At the rVV10 level, TlCl2Br (space group No. 8) shows a lowest optical phonon at the zone centre (negative if imaginary) of 33.66 cm⁻¹.
At the GGA-PBEsol level, Co8In (space group No. 139) shows a transverse speed of sound in a polycrystal of 3.067 km/s and an elastic Debye temperature of 454.2 K.
According to r2SCAN+SOC, Co substituting for Ni in NiSnSb (space group Pmn21) (1 in 8) has a density of states within about 0.4 eV of the Fermi level of 0.381 states/eV per atom.
At the DSH level, a substitutional Cd atom (Cd(S)) (site 1 of 2) in elemental sulfur (space group No. 154) (dopant: Cd, 5.56%) shows a computed widest gap near the Fermi level of 2.631 eV and a computed gap between filled and empty levels of 2.631 eV. In experiments on undoped S (Fddd), the band gap is 2.65 eV (298 K).